When C$_4$H$_{14}$N$_{12}$O$_2$ (P2$_1$/c) is calculated with DFT-HSE06, the calculated minimum direct energy gap is 3.92 eV and the calculated SOC-corrected band gap is 3.82 eV. When Cs2NaVBr6 (Fm-3m) is calculated with r²SCAN+U+rVV10 shifted to the HSE06 gap, the static index of refraction (electronic only) is 1.85, the optical permittivity ε$_{opt}$ is 3.41, the refractive index at 589 nm is 1.91, the direct absorption onset at α = 1 μm⁻¹ is 2.70 eV, the calculated energy difference ΔE (absorption onset minus band gap) is 0.06 eV and the direct absorption onset at α = 10 μm⁻¹ is 4.41 eV.